Simulation summary

tantalum disilicide (space group P6$_{2}$22), native Ta interstitial / PBEsol (remark: the same calculation in r2SCAN missed its lab check on diffusion in compounds; a lower path may exist) / E$_{m}$ in the basal plane: 0.85 eV / basal-plane diffusion activation energy Q, E$_{f}$ + E$_{m}$, stoichiometric composition at 300 °C: 7.69 eV / E$_{m}$ along c: 0.79 eV / Q∥c (formation plus migration), stoichiometric crystal at 300 °C: 7.63 eV